First-principles data

Ir3Sc4 [No. 166], under uniaxial strain of -1% in the [11-20] direction
functional: r2SCAN
lattice parameter c: 22.17 Å
D_calc: 9.682 g/cm3
mean nearest-neighbour distance: 2.739 Å
shortest Ir nearest-neighbour distance: 2.724 Å
longest Ir–X distance (X = first-shell neighbor): 2.811 Å
average transverse strain: 0.362 %